Calculated properties

| Crystal | Case | Functional | Remark | Electronic energy of the transition state relative to the separated reactants (Ge-O forms, H-O forms, Ge-H breaks, O-O breaks and H transfer) [kJ/mol] |
|---|---|---|---|---|
| Ge(GeH$_{3}$)$_{3}$-H germanium model cluster with its Ge-H bond oxidized by H$_{2}$O$_{2}$ + NH$_{3}$ in aqueous solution | microsolvated by 3 additional waters, 1 M etchant with its components preassociated, oxidation in a single step | ωB97M-V/SMD//B3LYP-D4 | this method missed its lab check; probably too high, as this functional overestimates saddles with a long O-O bond | 90.3 |